First-principles data

| crystal | symmetry | functional | remark | electron effective mass m* [m_e] |
|---|---|---|---|---|
| NaLi2P | R3m | SG4 | - | 0.16 |
| FrLiHgS2 | I-4m2 | r²SCAN+D3(BJ) | - | 0.21 |
| Mn2OSe | I-42d | DFT (r2SCAN) | not the ground state; doubtful: the gap is so narrow that the bands may be inverted | 0.06 |
| Sc2Se2Te | R-3m | MGGAC | - | 0.79 |
| CdGaSbSe | R3m | DFT (r2SCAN) | - | 0.05 |
| Sr2SnSe3 | P-3m1 | vdW-DF-cx | - | 0.24 |
| InAlB2P4 | Pmm2 | DFT (LDA) | doubtful: the gap is so narrow that the bands may be inverted | 0.47 |
| HgZnSe2 | Cm | r²SCAN+SOC | - | 0.04 |